Calculated properties

compound; space group; case; method; remark; result; experiment
CrTe; I-4m2; -; AM05+SOC; not the ground state; "density of electronic states g(E) within roughly 0.4 eV on either side of the Fermi level 0.455 states/eV per atom; largest local spin magnetic moment μ_spin 3.508 Bohr magnetons; maximum absolute local orbital moment 0.027 Bohr magnetons"; CrTe (NiAs type, P63/mmc): ordered moment = 2.45 μB (for Cr)
trigonal Al3Ni2Ru4Ti3; P-3m1, trigonal; P-3m1 chemical order, 33% hetero-pairs; LAK; -; "density of electronic states g(E) within roughly 0.4 eV on either side of the Fermi level 0.262 states/eV per atom; degree of spin polarisation around E_F 39.25 %; largest local spin magnetic moment μ_spin 0.561 Bohr magnetons"; -